crystal  symmetry  system  functional  remark  ¹⁷O principal hyperfine coupling constant (smallest in magnitude) [MHz]  oxygen-17 hyperfine interaction tensor eigenvalue with the middle absolute value [MHz]  principal component of A(¹⁷O) with the largest absolute value [MHz]  core-polarisation term of the isotropic ¹⁷O HFCC [MHz]
low quartz (O2Si)  -  Mg_Si-F_O, charge 0, spin 1/2, about C1 symmetry, nucleus: O with 1 Si at 1.56 Å and 1 Mg at 1.82 Å, 3.16 Å from the atom with the most spin  DFT-HSE06  HSE06, which gave the structure, may spread the hole too far  3.83  3.99  -12.9  4.59
alpha-Al2O3  R-3c  point defect Mg_Al, charge 0, spin 1/2, about C1 symmetry, nucleus: O with 3 Al at 1.84 to 1.91 Å and 1 Mg at 2.10 Å, 2.68 Å from the atom with the most spin  DFT-HSE06  -  1.94  1.98  -11.9  3.56
monoclinic HfO2  P21/c  interstitial Hf, charge +1, spin 1/2, about C1 symmetry, nucleus: O with 5 Hf at 2.15 to 2.47 Å and 1 O at 2.43 Å, 2.47 Å from the atom with the most spin  DFT-HSE06  -  -12.5  -13.6  -16.7  0.15